Q: What does HSE06 give for a Mn atom occupying a Si lattice site (Mn_Si) in zinc-blende Si0.5Ge0.5 (an ordered alloy, charge -2, spin 5/2, about Td symmetry, nucleus: Si with 4 Ge at 2.37 to 2.41 Å, 3.94 Å from the atom with the most spin, mean of 12 alike)?
A: The Voronoi atomic spin population ρ is 0.014 electrons, the s contribution to the site's PAW-sphere spin magnetisation is 0.003 electrons, the p-orbital spin population in the atom's PAW sphere is 0.003 electrons and the d contribution to the site's PAW-sphere spin magnetisation is 0.001 electrons.